Calculated properties

r2SCAN meta-GGA run on interstitially incorporated Fe in amorphous Si3N4, charge +1 e, most stable site in each amorphous cell, cell-averaged (remark: a learned potential made the glass; the guest binds to a flaw of the glass in some cells) finished: q_Bader(Fe) = 0.88 e, total spin moment M_tot = 3 μB